* monoclinic Mn<sub>2</sub>AgAu<sub>6</sub> (space group C2/m, #12): r2SCAN meta-GGA largest sphere-integrated spin magnetic moment 4.29 μ_B
* MgCo5Ga4 (space group P4/mmm): r2SCAN meta-GGA n(Co 3d) per atom summed over filled states 8.0, mean energy of the filled cobalt 3d states measured from the Fermi level -1.78 eV, n(Ga 4s) per atom summed over filled states 1.1, mean energy of the filled gallium 4s states measured from the Fermi level -7.61 eV, n(Ga 4p) per atom summed over filled states 2.4, mean energy of the filled gallium 4p states measured from the Fermi level -4.42 eV
* tetragonal Sr<sub>2</sub>PtTiO<sub>6</sub> (space group I4/m, #87): r2SCAN meta-GGA density-of-states mass of conduction electrons 1.8 m₀, conduction band effective density of states N<sub>c</sub> at 300 K 6.3e+19 cm⁻³, energy separation to the next conduction band 0.14 eV, m<sub>h</sub>* 2.0 m₀, density of states effective mass of holes 8.1 m₀, effective density of states in the valence band at 300 K 5.8e+20 cm⁻³
* BaPdAuGaSn (space group P4/nmm): r2SCAN meta-GGA atomic volume 24 Å3/atom
* hexagonal Hf<sub>6</sub>MnSn<sub>2</sub> (space group P-62m, #189): r2SCAN meta-GGA NN Hf–Mn separation 2.62 Å, NN Hf–Sn separation 2.99 Å
* LaPdGe2 (space group Immm): r2SCAN meta-GGA Fermi-level DOS projected onto La 5d orbitals (per eV per La atom) 0.45, Fermi-level DOS projected onto La 4f orbitals (per eV per La atom) 0.076, Fermi-level DOS projected onto Pd 4d orbitals (per eV per Pd atom) 0.20, Fermi-level DOS projected onto Ge 4s orbitals (per eV per Ge atom) 0.039, Fermi-level DOS projected onto Ge 4p orbitals (per eV per Ge atom) 0.28
* LaAg2Al (space group P63/mmc): r2SCAN meta-GGA Fermi-level DOS projected onto La 5d orbitals (per eV per La atom) 1.89, Fermi-level DOS projected onto La 4f orbitals (per eV per La atom) 0.14, Fermi-level DOS projected onto Ag 4d orbitals (per eV per Ag atom) 0.098, Fermi-level DOS projected onto Al 3p orbitals (per eV per Al atom) 1.19
* YGa2Bi (space group P4/mmm): r2SCAN meta-GGA reflectance at 450 nm 69 %, reflectance at 550 nm 74 %, reflectance at 633 nm 74 %, reflectance at 650 nm 73 %
* orthorhombic Fe<sub>2</sub>NiRh (space group Cmmm, #65): r2SCAN meta-GGA Fe local moment 3.25 μ_B, Ni local moment 0.89 μ_B, Rh local moment 0.83 μ_B
* tetragonal Nb<sub>2</sub>Ir<sub>2</sub>GaSb (space group I-42d, #122), 121Sb Mössbauer effect: r2SCAN meta-GGA Sb Mössbauer shift δ (w.r.t. InSb) 2.94 mm/s, Sb quadrupole interaction eQV_zz -0.57 mm/s, EFG tensor eigenvalue V<sub>zz</sub> for Sb 1.30 ×10²¹ V/m², η of the EFG at Sb 0.00
* tetragonal Li<sub>7</sub>AsN<sub>4</sub> (space group P4<sub>2</sub>/nmc, #137): r2SCAN meta-GGA avg. Bader vol. (Li) 3.0 Å³, avg. Bader vol. (As) 9.8 Å³, avg. Bader vol. (N) 19.4 Å³
* monoclinic Zr<sub>3</sub>GaAl<sub>3</sub> (space group C2/m, #12): r2SCAN meta-GGA mean imaginary part of the interband dielectric function from 800 to 2500 nm 31
* tetragonal LaRuSi<sub>3</sub> (space group I4mm, #107): r2SCAN meta-GGA atomic volume 18 Å3/atom
* monoclinic NiCu<sub>4</sub>Zn (space group C2/m, #12): r2SCAN meta-GGA unscreened plasma frequency 6.70 eV, v<sub>F</sub>,rms 7.32 ×10⁵ m/s, figure of merit ρ<sub>0λ</sub> 8.23 ×10⁻¹⁶ Ω m², minimum unscreened plasma frequency 6.13 eV, ħω_p (max) 6.98 eV, ρ<sub>0λ</sub> along the best axis 7.58 ×10⁻¹⁶ Ω m²
* triclinic C<sub>22</sub>H<sub>28</sub>N<sub>4</sub>O<sub>6</sub> (space group P-1, #2): r2SCAN+rVV10 NN H–N separation 1.02 Å, NN H–O separation 1.03 Å, NN C–H separation 1.08 Å, NN C–O separation 1.22 Å, NN C–N separation 1.34 Å, shortest C–C bond length 1.38 Å
* tetragonal RhIr<sub>3</sub> (space group I4/mmm, #139): r2SCAN meta-GGA bulk modulus K 356 GPa
* orthorhombic Sr<sub>2</sub>PtGe<sub>3</sub> (space group Pmm2, #25): r2SCAN meta-GGA real dielectric function ε<sub>1</sub>(633 nm) 3.7, ε<sub>2</sub> at 633 nm 18
* monoclinic CsKMoO<sub>4</sub> (space group P2<sub>1</sub>/m, #11): r2SCAN meta-GGA ΔE<sub>f</sub> -2.3 eV atom⁻¹
* KSbSeS (space group P-1): r2SCAN+rVV10 modulus of the antimony nuclear quadrupole coupling e²Qq/h 303 MHz, Sb NQR frequency ν<sub>NQR</sub> (highest line) 83.4 MHz, EFG tensor eigenvalue V<sub>zz</sub> for Se 27.7 ×10²¹ V/m², η of the EFG at Se 0.88, EFG tensor eigenvalue V<sub>zz</sub> for S 12.3 ×10²¹ V/m², η of the EFG at S 0.82
* monoclinic Ca<sub>2</sub>AlVO<sub>6</sub> (space group C2/m, #12): r2SCAN meta-GGA n(Al 3p) per atom summed over filled states 0.6, occupied Al 3p band center relative to the valence band maximum -4.28 eV, n(V 3d) per atom summed over filled states 2.9, occupied V 3d band center relative to the valence band maximum -4.04 eV, n(O 2p) per atom summed over filled states 5.1, occupied O 2p band center relative to the valence band maximum -2.53 eV
* LaPtGa2Al (space group Imm2): r2SCAN meta-GGA hyperbolic spectral bandwidth Δ(ħω) 0.00 eV, mean imaginary part of the interband dielectric function from 800 to 2500 nm 37
* orthorhombic K<sub>3</sub>Au<sub>5</sub>In (space group Imma, #74): r2SCAN meta-GGA Fermi-level density of states 0.28 per eV per atom
* tetragonal Y<sub>2</sub>Pt<sub>4</sub>InGe<sub>3</sub> (space group P-4m2, #115): r2SCAN meta-GGA reflectance at 450 nm 41 %, reflectance at 550 nm 44 %, reflectance at 633 nm 52 %, reflectance at 650 nm 52 %
* Zr3Au2Zn7 (space group R-3m): r2SCAN meta-GGA net magnetization 0.2 μB/atom
* orthorhombic Ni<sub>5</sub>PdGa<sub>2</sub> (space group Pbam, #55): r2SCAN meta-GGA unscreened plasma frequency 3.92 eV, v<sub>F</sub>,rms 3.62 ×10⁵ m/s, figure of merit ρ<sub>0λ</sub> 13.5 ×10⁻¹⁶ Ω m², minimum unscreened plasma frequency 3.79 eV, ħω_p (max) 4.13 eV, ρ<sub>0λ</sub> along the best axis 12.0 ×10⁻¹⁶ Ω m²
* monoclinic CaNiSi<sub>4</sub>O<sub>10</sub> (space group P2, #3): r2SCAN+U depth of the opposite-spin VBM below the overall VBM 0.59 eV, opposite-spin CBM relative to the overall CBM 1.48 eV
* Nb6RhPd (space group Pm-3): r2SCAN meta-GGA unscreened Drude plasma energy 2.90 eV, lowest plasmon energy 10.27 eV, −ε′/ε″ (633 nm) 0.19, solar absorptance α<sub>s</sub> (opaque) 31 %, daylight transmission at 10 nm thickness 11 %, mean imaginary part of the interband dielectric function from 800 to 2500 nm 73
* orthorhombic Mn<sub>2</sub>Rh<sub>3</sub>Ga (space group Cmmm, #65): r2SCAN meta-GGA NN Rh–Ga separation 2.56 Å, NN Mn–Rh separation 2.61 Å
* orthorhombic LaRhZn (space group Pnma, #62): r2SCAN meta-GGA ΔE<sub>f</sub> -0.7 eV atom⁻¹
* monoclinic Sc<sub>2</sub>Pd<sub>2</sub>Ga<sub>3</sub> (space group C2/m, #12): r2SCAN meta-GGA n(Sc 3d) per atom summed over filled states 1.7, mean energy of the filled scandium 3d states measured from the Fermi level -1.89 eV, n(Pd 4d) per atom summed over filled states 9.2, mean energy of the filled palladium 4d states measured from the Fermi level -3.84 eV, n(Ga 4s) per atom summed over filled states 1.1, mean energy of the filled gallium 4s states measured from the Fermi level -6.97 eV
* BaCeN2 (space group P63/mmc): r2SCAN + SOC energy separation of the spin-split valence bands 0.00 meV, spin-splitting coefficient α<sub>VB</sub> 0.00 eV Å, spin splitting of the conduction band 0.00 meV, conduction band spin splitting parameter α<sub>c</sub> 0.00 eV Å
* triclinic ScPSe<sub>2</sub>S<sub>2</sub> (space group P-1, #2): r2SCAN+rVV10 shifted to the HSE06 gap static refractive index n(0) 2.52, high-frequency relative permittivity 6.37, n at 589 nm 2.74, Δn (long-wavelength limit) 0.282, birefringence at 589 nm 0.374, optical absorption edge at 1 μm⁻¹ (direct transitions only) 2.36 eV